DFT (r2SCAN) run on TiSrSi3O9 (P-6c2, hexagonal), (11-20) surface plane, terminated by O over a half-occupied layer of Si2O6, Si and 2 O finished: surface relaxation Δz of the outer O atoms (relative to the slab center, outward positive) = 0.96 Å
DFT (r2SCAN) run on Fe2P-type Pt2Ge (P-62m, hexagonal), (10-10) surface plane, terminated by Pt over Ge, Pt and Pt2Ge finished: surface relaxation Δz of the outer Pt atoms (relative to the slab center, outward positive) = -0.20 Å